Computed values

Ga5O18Pd17Th10 in I4/mmm / r2SCAN / theoretical density: 10.45 g/cm^3 / decomposition energy (negative if stable): 60 meV/atom / cohesive energy: 6.38 eV/atom / density of states at the Fermi energy: 0.19 per eV per atom
AgSe in Pbca / r2SCAN / theoretical density: 6.74 g/cm^3 / decomposition energy (negative if stable): 31 meV/atom / cohesive energy: 2.78 eV/atom
Fe(OH)F in R3m / r2SCAN+rVV10 / theoretical density: 3.67 g/cm^3 / decomposition energy (negative if stable): 51 meV/atom / cohesive energy: 4.37 eV/atom
CoTe8Zn7 in P-4m2 / r2SCAN+rVV10 / theoretical density: 5.74 g/cm^3 / decomposition energy (negative if stable): 25 meV/atom / cohesive energy: 2.76 eV/atom
K2OS2Ti in P21/c / r2SCAN+rVV10 / theoretical density: 2.26 g/cm^3 / cohesive energy: 4.64 eV/atom
Ba13O12 in Immm / optB86b-vdW / theoretical density: 5.95 g/cm^3 / decomposition energy (negative if stable): 18 meV/atom / density of states at the Fermi energy: 0.18 per eV per atom
AlRh2Sc in Fm-3m / r2SCAN / theoretical density: 7.80 g/cm^3 / cohesive energy: 5.79 eV/atom / density of states at the Fermi energy: 0.117 per eV per atom
ReS3Se3VW in P63 / r2SCAN+rVV10 / theoretical density: 7.30 g/cm^3 / decomposition energy (negative if stable): 12 meV/atom / cohesive energy: 5.07 eV/atom
Pd3PtZn4 in I4/mmm / r2SCAN / theoretical density: 11.53 g/cm^3 / decomposition energy (negative if stable): -1 meV/atom / cohesive energy: 3.60 eV/atom / density of states at the Fermi energy: 0.19 per eV per atom
AsMgPd in I4/mmm / PBEsol / theoretical density: 6.54 g/cm^3 / decomposition energy (negative if stable): -37 meV/atom / density of states at the Fermi energy: 0.26 per eV per atom
β-O2Pt / r2SCAN / theoretical density: 11.73 g/cm^3 / decomposition energy (negative if stable): -171 meV/atom / cohesive energy: 4.41 eV/atom [observed: O2Pt (P-3m1): density 10.2 g/cm³]
NZr in P63/mmc / PBEsol / theoretical density: 7.41 g/cm^3 / decomposition energy (negative if stable): 15 meV/atom / density of states at the Fermi energy: 0.36 per eV per atom [observed: NZr (Fm-3m): density 7.1 g/cm³ (listed as bulk density)]
Ge2LuRh in Pnma / r2SCAN / theoretical density: 10.12 g/cm^3 / decomposition energy (negative if stable): 29 meV/atom / cohesive energy: 5.17 eV/atom / density of states at the Fermi energy: 0.17 per eV per atom
AsSiTe3 in R3m / r2SCAN / theoretical density: 5.75 g/cm^3 / decomposition energy (negative if stable): 136 meV/atom / cohesive energy: 2.80 eV/atom / density of states at the Fermi energy: 0.47 per eV per atom
C3HfTa2 in Immm / r2SCAN / theoretical density: 13.87 g/cm^3 / decomposition energy (negative if stable): 4 meV/atom / cohesive energy: 8.37 eV/atom / density of states at the Fermi energy: 0.26 per eV per atom
Mo6Se2Te6Th in R-3 / r2SCAN+rVV10 / theoretical density: 8.07 g/cm^3 / decomposition energy (negative if stable): 25 meV/atom / cohesive energy: 4.74 eV/atom